DFT results

crystal	symmetry	system	theory	remark	result
F1 Fe1 Na1 O4 S1	P-1	H_O (site 4 of 4), site fraction 1/16	HISS	-	calculated E_gap (HOMO-LUMO) 3.257 eV; total spin magnetic moment of the cell 1 μ_B; largest single-site spin moment (m_max) 3.560 μ_B
Cl3 Cs1 Pd1	Ibam	Cu_Pd, site fraction 1/8	HSE	-	calculated E_gap (HOMO-LUMO) 2.831 eV; total spin magnetic moment of the cell 1 μ_B; largest single-site spin moment (m_max) 0.602 μ_B
Al1 As3 Ga3 Sb1	R3m	-	GGA-PBEsol	-	calculated E_gap (HOMO-LUMO) 0.000 eV
ordered MoSe1.5Te0.5	P3m1	V_Se (q = 0) (site 1 of 3), 24-atom supercell	r²SCAN+rVV10	-	calculated E_gap (HOMO-LUMO) 0.103 eV
MgCu2P2O8	P1	neutral P-on-Cu antisite (site 2 of 2), 26-atom cell	r²SCANh	-	calculated E_gap (HOMO-LUMO) 2.155 eV; total spin magnetic moment of the cell 0.000 μ_B; largest single-site spin moment (m_max) 0.757 μ_B
Cu2 Hg1 S2 Se2 Sn1	Fmm2	Cl_Se, 25% Cl-doped	N12-SX	-	calculated E_gap (HOMO-LUMO) 0.061 eV; total spin magnetic moment of the cell 0.997 μ_B; largest single-site spin moment (m_max) 0.218 μ_B
As4 Ga7 P3	R3m	Se_As (site 3 of 4), 25% Se-doped	GGA-PBEsol	-	calculated E_gap (HOMO-LUMO) 0.000 eV
zinc tin antimonide	I-42d	Cd_Zn, site fraction 1/8	B3LYP	doubtful: the run may have ended in a false, metastable or unconverged electronic or spin state	calculated E_gap (HOMO-LUMO) 0.118 eV
Ba3 O1 Sn1	Imma	V_Ba (q = 0) (12-fold site), 30-atom supercell	DFT-LDA	-	calculated E_gap (HOMO-LUMO) 0.000 eV
Ga4Al4N7P	Pm	-	r²SCAN	-	calculated E_gap (HOMO-LUMO) 0.125 eV
In6 N1 P5	P3m1	As_N, site fraction 1/4	r²SCAN+D3(BJ)	-	calculated E_gap (HOMO-LUMO) 0.000 eV
As6 In7 N1	R3m	-	HISS	-	calculated E_gap (HOMO-LUMO) 0.032 eV
ordered Ga0.875Al0.125Sb	R3m	V_Sb (q = 0) (site 7 of 8), 48-atom supercell	r²SCAN	-	calculated E_gap (HOMO-LUMO) 0.000 eV
zinc-blende GaSb	F-43m	-	BEEF-vdW	-	calculated E_gap (HOMO-LUMO) 0.000 eV
chalcopyrite copper gallium sulfide	-	Ti_Ga, 25% Ti-doped	r²SCAN	-	calculated E_gap (HOMO-LUMO) 0.183 eV
reidite (zirconium silicate)	I41/a	Ir_Si, 12.5% Ir-doped	HSE	-	calculated E_gap (HOMO-LUMO) 1.799 eV; total spin magnetic moment of the cell 1 μ_B; largest single-site spin moment (m_max) 0.683 μ_B
chalcopyrite magnesium silicon arsenide	I-42d	Sn_As, 5% Sn-doped	r²SCAN	-	calculated E_gap (HOMO-LUMO) 0.493 eV
CuAu-ordered CuInS2	P-4m2	Ti substituting for In, 1 in 8	HSE	-	calculated E_gap (HOMO-LUMO) 1.352 eV; total spin magnetic moment of the cell 1 μ_B; largest single-site spin moment (m_max) 0.828 μ_B
niobium tetratelluride	C2/c	Ba_Nb, site fraction 1/6	LDA (VWN)	-	calculated E_gap (HOMO-LUMO) 0.000 eV
Al1 As3 Ga5 Sb3	Pm	Zn_Ga (site 3 of 5), site fraction 1/10	GGA-PBEsol	-	calculated E_gap (HOMO-LUMO) 0.000 eV
Cd3 Hg3 Se1 Te5	Cm	-	GGA-PBEsol	-	calculated E_gap (HOMO-LUMO) 0.000 eV
C2 N4 Si1	Pn-3m	Ge_N, site fraction 1/16	HSE	-	calculated E_gap (HOMO-LUMO) 0.805 eV; total spin magnetic moment of the cell 1 μ_B; largest single-site spin moment (m_max) 0.330 μ_B
As2 Ga3 Sb1	P-4m2	Sb_As (q = 0) (site 3 of 3), 24-atom supercell	SOGGA	-	calculated E_gap (HOMO-LUMO) 0.091 eV
Al2 Ga6 N1 P7	Pm	V_Ga (q = 0) (site 2 of 6), 32-atom supercell	SG4	-	calculated E_gap (HOMO-LUMO) 0.000 eV
In2 N1 P1	Cm	-	GGA-PBEsol	-	calculated E_gap (HOMO-LUMO) 0.000 eV
Mg2SiO4	P-3m1	Be substituting for Si, 1 in 6	M08-SO	-	calculated E_gap (HOMO-LUMO) 4.444 eV; total spin magnetic moment of the cell 2 μ_B; largest single-site spin moment (m_max) 0.538 μ_B
Cd2 Mg1 O4 Sn1	Amm2	Mg_Cd (q = 0), 32-atom supercell	DSH	-	calculated E_gap (HOMO-LUMO) 1.661 eV
beta-MoSi2	P6222	Rh substituting for Si, 1 in 18	HSE	-	calculated E_gap (HOMO-LUMO) 0.000 eV
Mo1 Te6 W2	P3m1	V_Te (q = 0) (site 6 of 6), 36-atom supercell	r²SCAN+rVV10	doubtful: the k-mesh, or the interpolation on it, may be too coarse	calculated E_gap (HOMO-LUMO) 0.000 eV
Bi2 Ca3 Sb1	P-31m	V_Bi (q = 0), 36-atom supercell	GGA-PBEsol	-	calculated E_gap (HOMO-LUMO) 0.000 eV
1T-platinum disulfide	P-3m1	Pd_Pt, site fraction 1/9	GFN1-xTB (tight binding)	doubtful: it relaxed to a cell whose proportions differ from the given one's by over 8%	calculated E_gap (HOMO-LUMO) 0.000 eV
beryllium oxide	P42/mnm	Sb_Be, site fraction 1/32	DD-RSH-CAM	-	calculated E_gap (HOMO-LUMO) 3.753 eV; total spin magnetic moment of the cell 1 μ_B; largest single-site spin moment (m_max) 0.159 μ_B